Formula; Symmetry; System; experiment; Theory; Remark; Result
monoclinic zirconium germanate; C2/c, #15; zirconium-site iron, 1 in 4; -; N12; doubtful: it includes the strain energy of another functional's geometry; substitution energy 9.98 eV
rhombohedral Sb3Se4; R-3m, #166; selenium-site sulfur (3-fold site), 1 in 16; -; r²SCAN; -; density of states within about 0.4 eV of the Fermi level 0.390 states/eV per atom
orthorhombic BeGeN2; Pna21, #33; -; -; SevenNet-l3i5 (machine-learned potential); -; volume 9.4 Å³ per atom
BiSb3Se4Te2; Cm; S substituting for Se (site 2 of 4), 1 in 12; -; r2SCANh; -; "calculated widest gap near the Fermi level 0.825 eV; calculated gap between filled and empty levels 0.825 eV"
cubic Ag3ZnIn8; Pm-3m, #221; (111)-oriented surface, 7.5 Å film; -; r²SCAN; -; work function 4.04 eV
tetragonal SrMg8Ir4; I4/mmm, #139; neutral vacant iridium site, 52-atom cell; -; HISS; doubtful: the cell's symmetry or starting geometry may have kept it from a lower structure; density of states within about 0.4 eV of the Fermi level 0.407 states/eV per atom
Sc2CrIr5B2; P4/mbm; O substituting for B, 1 in 8; -; PBEsol+DMFT; -; "largest lasting moment of a d shell in the paramagnet 2.841 μB; largest instantaneous moment of a d shell 3.212 μB"
MnPd14Ga; P4/mmm; neutral Pd vacancy (site 4 of 5), 32-atom cell; -; r²SCAN; -; "density of states within about 0.4 eV of the Fermi level 1.038 states/eV per atom; spin polarisation near the Fermi level -7.70 %; largest spin moment on one atom 4.278 μB"
triclinic LaCoN3; P-1, #2; -; -; HSE06; -; volume 15.5 Å³ per atom
cubic TiPdNiAl; F-43m, #216; (110)-oriented surface, 12.8 Å film; -; vdW-DF-cx; -; density of states within about 0.2 eV of the Fermi level 0.764 states/eV per atom
tetragonal protactinium diphosphide; P4/nmm, #129; -; -; r²SCAN; -; density of states within about 0.4 eV of the Fermi level 0.629 states/eV per atom
indium antimonide-I; -; indium-site gadolinium, 25% Gd; undoped InSb (cubic, F-43m): band gap = 0.18 eV (300 K); HSE06; -; "calculated widest gap near the Fermi level 1.141 eV; calculated gap between filled and empty levels 1.141 eV; net spin moment of the cell 7 μB; largest spin moment on one atom 6.923 μB"
monoclinic Y2NiAl4Si2; C2/m, #12; nickel-site cobalt, 1 in 4; -; SG4; -; density of states within about 0.4 eV of the Fermi level 0.325 states/eV per atom
trigonal scandium(III) selenide; P-31c, #163; neutral vacant scandium site (site 2 of 3), 40-atom cell, Se-rich; -; r²SCAN; -; formation energy 2.48 eV
rhombohedral Sn3S2SeTe3; R3, #146; -; -; SCAN; -; density of states within about 0.4 eV of the Fermi level 0.265 states/eV per atom
RuIn3; -; thin film exposing the (100) face, about 10 Å thick, with Al for the outermost In; -; r²SCAN; -; density of states within about 0.2 eV of the Fermi level 0.371 states/eV per atom